Simulation summary

## Rb2ZnS2 (Ibam)
perturbation theory for the dielectric response (r²SCAN) results
clamped-ion dielectric constant ε_∞ for polaron modeling: 3.63

## RbBiO2 (C2/c)
the Bethe-Salpeter equation (on r²SCAN's bands) results
total oscillator strength density of the lowest-lying bright exciton: 0.14 per nm³
ΔE_ST: 249.6 meV
BSE binding energy of the lowest singlet exciton: 0.757 eV
splitting between the lowest singlet and the lowest bright exciton: 468 meV

## K2SnF6 (P-3m1)
r2SCAN results
remark: without LO-TO splitting
highest-frequency Γ mode without LO–TO splitting: 573 cm⁻¹

## YAu2Cl7 (P1)
r²SCAN+D4 results
mean atomic volume: 27 Å³ per atom

## GaGe3Te (R-3m)
r²SCAN+D4 results
total magnetic moment per atom: 0.0 μB/atom

## Li2CdF4 (C2/m)
HSE06 results
theoretical bandgap energy: 6.6 eV

## CaRhSi2 (Cmcm)
r2SCAN results
E_form: -0.8 eV/atom

## BaCaZr2O6 (Pmn21)
r2SCAN results
E_form: -3.6 eV/atom